DFT results

With r2SCAN+rVV10 with HSE06 band edges, we obtain for the B2 HoRh (110)/cubic Rb₂O (110) interface, fit 2 (remark: this method failed a lab check: a barrier's change between two metals on one substrate; 4f levels left out) an n-type Schottky barrier of 0.208 eV and a p-type Schottky barrier of 2.54 eV.
Calculations on the cubic NiAl (110)/rhombohedral NaScO₂ (101̄4) interface with r2SCAN+rVV10 with HSE06 band edges (remark: this method failed a lab check: a barrier's change between two metals on one substrate) yield an n-type Schottky barrier of 2.30 eV and a p-type Schottky barrier of 3.49 eV.
With r2SCAN with HSE06 band edges, we obtain for a ScSi contact to ZnS (001) (remark: this method failed a lab check: a barrier's change between two contacts on one III–V crystal; this method failed a lab check: a barrier's change between two nitrides or other such compounds on Si or Ge) an n-type Schottky barrier of 1.09 eV and a p-type Schottky barrier of 2.27 eV.
Calculations on R-3m PdCoO2(0001) on F-43m AlSb(111)A, fit 3 with r2SCAN+rVV10 with HSE06 band edges (remark: this method failed a lab check: a barrier's change between two metals on one substrate) yield an n-type Schottky barrier of 1.15 eV and a p-type Schottky barrier of 0.405 eV.
Calculations on Nb (110) on β-gallia-type Al₂O₃ (100) with r2SCAN+rVV10 with HSE06 band edges yield an n-type Schottky barrier of 2.00 eV.
Calculations on Ir(001) on HfO2(210) (polar orthorhombic hafnia structure) with r2SCAN+rVV10 with HSE06 band edges yield an n-type Schottky barrier of 3.26 eV.
With r2SCAN+rVV10 with HSE06 band edges, we obtain for the tetragonal TaO₂ (110)/hexagonal CdS (101̄0) interface (remark: this method failed a lab check: a barrier's change between two metals on one substrate) an n-type Schottky barrier of -0.0653 eV and a p-type Schottky barrier of 2.26 eV.
Calculations on V (110) on Sc₂O₃ (110) with r2SCAN+rVV10 with HSE06 band edges yield an n-type Schottky barrier of 1.40 eV.
With r2SCAN+rVV10 with HSE06 band edges, we obtain for NbN (100)/WSe₂ monolayer (remark: this method failed a lab check: a barrier's change between two contacts, against spectra) an n-type Schottky barrier of 0.327 eV and a p-type Schottky barrier of 1.42 eV.
With r2SCAN+rVV10 with HSE06 band edges, we obtain for the bcc Na (111)/hexagonal AlN (0001)A interface, fit 3 (remark: this method failed a lab check: a barrier's change between two metals on one substrate) an n-type Schottky barrier of 2.31 eV and a p-type Schottky barrier of 3.33 eV.
With r2SCAN+rVV10 with HSE06 band edges, we obtain for the cubic Pd₁₃Te₃ (100)/cubic NaBr (100) interface (remark: this method failed a lab check: a barrier's change between two metals on one substrate) an n-type Schottky barrier of 1.80 eV and a p-type Schottky barrier of 3.54 eV.
With r2SCAN+rVV10 with HSE06 band edges, we obtain for Fm-3m Au(111) on F-43m GaP(111)B (remark: this method failed a lab check: a barrier's change between two metals on one substrate) an n-type Schottky barrier of 1.41 eV and a p-type Schottky barrier of 0.800 eV. In the lab, Au on GaP shows a Schottky barrier for electrons of 1.3 eV (300 K) and a Schottky barrier for holes of 0.75 eV (298 K, capacitance intercept).